Calculated properties

r2SCAN+rVV10//rev-vdW-DF2 predicts that the reaction cyclo[C(CH3)CH2CH2CH2CH2]* → cyclo[C(CH3)CH2CH2CH2CH]* + H* on Si-terminated ZrSi2(021) (axes c < a < b) (remark: the same calculation in rev-vdW-DF2 missed its lab check) has a reaction barrier measured from the adsorbed reactant of 1.44 eV.
RPBE//rev-vdW-DF2 gives the surface reaction MoO(NH3)(OH)(ads) → MoO(NH3)(ads) + OH(ads) on Mo/N-terminated β-Mo2N(001) a reaction barrier measured from the adsorbed reactant of 1.03 eV.
RPBE//rev-vdW-DF2 predicts that conversion of the ring species cyclo[C(CHCH2)CHCHCHCHCH]* to cyclo[C(CHCH)CHCHCHCHCH]* with release of H* onto Mo(111) has a reaction barrier measured from the adsorbed reactant of 0.86 eV and a saddle-point energy with respect to the gaseous reactant of -0.27 eV.
rev-vdW-DF2 gives the reaction SiN(CH3)2* → N(CH3)2* + Si* on Si-terminated PtSi(011) (axes b < a < c) (remark: this method missed its lab check) a reaction barrier measured from the adsorbed reactant of 0.20 eV.
rev-vdW-DF2 gives the reaction Al(N(CH3)2)3Br* → Al(N(CH3)2)2Br* + N(CH3)2* on Al-terminated γ-TiAl(110) (remark: this method missed its lab check) a reaction barrier measured from the adsorbed reactant of 0.58 eV.
optB88-vdW//rev-vdW-DF2 gives the dissociation of adsorbed SiHF3 into adsorbed SiF3 and H on Ni/Si-terminated NiSi(010) (b < a < c setting) (remark: the same calculation in rev-vdW-DF2 missed its lab check) a reaction barrier measured from the adsorbed reactant of 0.02 eV and a saddle-point energy with respect to the gaseous reactant of -0.37 eV.
RPBE//rev-vdW-DF2 predicts that the reaction Ni(Me-amd)* → Ni* + Me-amd* on Ni-terminated δ-Ni2Si(100) (axes b < a < c) (Me-amd: N,N'-dimethylacetamidinate) has a reaction barrier measured from the adsorbed reactant of 0.26 eV.
optB88-vdW//rev-vdW-DF2 gives SiF2* → SiF* + F* on Ru(0001) (remark: the same calculation in rev-vdW-DF2 missed its lab check) a reaction barrier measured from the adsorbed reactant of 1.01 eV and a saddle-point energy with respect to the gaseous reactant of -1.69 eV.
r2SCAN+rVV10//rev-vdW-DF2 gives splitting of chemisorbed SiCl3N(CH3)2 into adsorbed SiCl2N(CH3)2 and a chlorine adatom on Si-terminated TaSi2(10-12) (remark: the same calculation in rev-vdW-DF2 missed its lab check) a reaction barrier measured from the adsorbed reactant of 0.56 eV and a saddle-point energy with respect to the gaseous reactant of -0.19 eV.
r2SCAN+rVV10//rev-vdW-DF2 gives Ir(C2H4)2(a) → Ir(C2H4)(a) + C2H4(a) on the iridium (211) surface (remark: the same calculation in rev-vdW-DF2 missed its lab check) a reaction barrier measured from the adsorbed reactant of 0.11 eV.
RPBE//rev-vdW-DF2 predicts that splitting of chemisorbed AlH3F into adsorbed AlH3 and a fluorine adatom on Al-terminated Al3Ta(110) (remark: only an estimate, as no saddle converged) has a reaction barrier measured from the adsorbed reactant of 0.18 eV.
RPBE//rev-vdW-DF2 gives the surface dissociation step H2(ad) → 2 H(ad) on tungsten(110) a reaction barrier measured from the adsorbed reactant of 0.05 eV and a saddle-point energy with respect to the gaseous reactant of -0.20 eV.
optB88-vdW//rev-vdW-DF2 predicts that the reaction CH3NH* → CH3* + NH* on Al-terminated θ-CuAl2(001) (remark: the same calculation in rev-vdW-DF2 missed its lab check) has a reaction barrier measured from the adsorbed reactant of 1.76 eV.
optB88-vdW//rev-vdW-DF2 predicts that the reaction Sc(Cp)* → Sc* + (Cp)* on Sc/Si-terminated ScSi(010) (axes c < a < b) (remark: the same calculation in rev-vdW-DF2 missed its lab check; the program warned about an electronic state; DFT didn't follow the whole path) has a reaction barrier measured from the adsorbed reactant of 1.14 eV.
r2SCAN+rVV10//rev-vdW-DF2 gives the reaction SiH2SiH2* → 2 SiH2* on Si-terminated MnP-type RhSi(011) (axes b < a < c) (remark: the same calculation in rev-vdW-DF2 missed its lab check) a reaction barrier measured from the adsorbed reactant of 0.52 eV.
rev-vdW-DF2 gives *Ti(NH2)F4 → *Ti(NH2)F3 + *F on the N/Ti-terminated TiN(100) facet (remark: this method missed its lab check) a reaction barrier measured from the adsorbed reactant of 1.34 eV.
r2SCAN+rVV10//rev-vdW-DF2 gives the CH3CH(CH2)CH3 detachment step on Al–Sc-terminated Al3Sc(111) (Al(CH3CH(CH2)CH3)2(acac)* → Al(CH3CH(CH2)CH3)(acac)* + CH3CH(CH2)CH3*) (acac: acetylacetonate) (remark: the same calculation in rev-vdW-DF2 missed its lab check) a reaction barrier measured from the adsorbed reactant of 1.25 eV and a saddle-point energy with respect to the gaseous reactant of -0.45 eV.
rev-vdW-DF2 gives the reaction Si2H6* → 2 SiH3* on Si-terminated C54-TiSi2(111) precovered with 8.8 Si per nm² (in-plane cell area 1.36 nm²) (remark: this method missed its lab check on clean surfaces' barriers) a reaction barrier measured from the adsorbed reactant of 0.90 eV, a reverse activation barrier from the separately adsorbed products of 1.77 eV and a saddle-point energy with respect to the gaseous reactant of 0.54 eV.
r2SCAN+rVV10//rev-vdW-DF2 predicts that the transfer of CH3C(CH3)O from adsorbed Ti(CH3C(CH3)O) onto the Al-terminated Al3Ti(110) surface leaving Ti as an adatom (remark: the same calculation in rev-vdW-DF2 missed its lab check; may include the slab's own magnetism) has a reaction barrier measured from the adsorbed reactant of 1.54 eV.
RPBE//rev-vdW-DF2 gives splitting of chemisorbed SiCl4 into adsorbed SiCl3 and a chlorine adatom on Si-terminated NbSi2(10-12) (remark: the reactant is unbound in this method, so this means little) a reaction barrier measured from the adsorbed reactant of 0.76 eV.
optB88-vdW//rev-vdW-DF2 predicts that splitting of chemisorbed CH2CN into adsorbed CHCN and a hydrogen adatom on Si-terminated NiSi2(111) (remark: the same calculation in rev-vdW-DF2 missed its lab check) has a reaction barrier measured from the adsorbed reactant of 1.24 eV.
rev-vdW-DF2 gives *AlH(CH3)Cl → *AlH(CH3) + *Cl on the Al/Co-terminated CoAl(110) facet (remark: this method missed its lab check) a reaction barrier measured from the adsorbed reactant of 0.06 eV and a saddle-point energy with respect to the gaseous reactant of -2.67 eV.
r2SCAN+rVV10//rev-vdW-DF2 gives splitting of chemisorbed AlClF2 into adsorbed AlF2 and a chlorine adatom on Al-terminated RuAl(100) (remark: the same calculation in rev-vdW-DF2 missed its lab check) a reaction barrier measured from the adsorbed reactant of 1.26 eV and a saddle-point energy with respect to the gaseous reactant of -1.81 eV.
rev-vdW-DF2 predicts that the elementary step CH3CC* + * → CH3C* + C* on Rh(111) (remark: this method missed its lab check) has a reaction barrier measured from the adsorbed reactant of 0.71 eV.